DFT results

formula; symmetry; system; theory; remark; result
MgPb4S2Se3; Cm, No. 8; In_Pb center (site 4 of 4), 1 in every 12 substituted; mBEEF; doubtful: it includes the strain energy of another functional's geometry; substitution energy 0.69 eV
half-Heusler ThRhSb; -; (110) facet, 4.7 Å thick film; r2SCAN; -; ionization energy 3.58 eV
CaPd12Sn3; P4/mmm, No. 123; Au_Pd center (site 2 of 5), 4.17% Au-doped; HSE06; -; density of states within about 0.4 eV of the Fermi level 0.217 states/eV per atom
ScS; P63/mmc; -; HSE06; -; "density of states within about 0.2 eV of the Fermi level 0.410 states/eV per atom; mean Fermi velocity 5.554 10⁵ m/s"
Zr3TiN4; I4/mmm, No. 139; O_N center (next to 1 Ti and 5 Zr), 1 in every 16 substituted; PBEsol; -; density of states within about 0.4 eV of the Fermi level 0.397 states/eV per atom
B5P2AsSb2; C2, No. 5; Se_Sb center, 1 in every 8 substituted; r2SCAN; -; substitution energy 0.93 eV
Ti3Ni2; P4/mmm, No. 123; (110) facet, 8.4 Å thick film; AM05; -; density of states within about 0.2 eV of the Fermi level 1.078 states/eV per atom
Mg2La3In; P4/mmm; (110) surface, 11.0 Å film; r2SCAN+rVV10; -; work function 3.18 eV
U2MoWB8; Amm2, No. 38; -; LDA; doubtful; volume 10.0 Å³ per atom
YHf2Rh3; P4/mmm, No. 123; (101) facet, 9.2 Å thick film; vdW-DF3-opt1; -; work function 3.87 eV
BaCaAg2Zn2; P-3m1, No. 164; -; PBEsol; -; "elastic constant C33 47.89 GPa; elastic constant C44 12.02 GPa; Poisson's ratio (Hill average) 0.352; longitudinal speed of sound in a polycrystal 3.201 km/s; transverse speed of sound in a polycrystal 1.531 km/s; elastic Debye temperature 176.9 K"
Pb2Ta2O7; C2/m; -; PBEsol; -; formation energy -2.25 eV per atom
ThBrCl; P2_1/m, No. 11; -; HSE06+D3(BJ); doubtful; density of states within about 0.2 eV of the Fermi level 0.279 states/eV per atom
WMo3Se4Te4; -; sheet; LDA; doubtful; electron affinity 4.41 eV
LaFe3Ge2; P63/mmc; neutral O interstitial, 36-atom cell, from the pure elements; PBEsol; doubtful: the cell isn't fully relaxed; formation energy -2.77 eV
CdZrF6; Fm-3m, No. 225; (001) facet, 4.2 Å thick film; GW (G₀W₀@r2SCAN); -; computed band gap 9.51 eV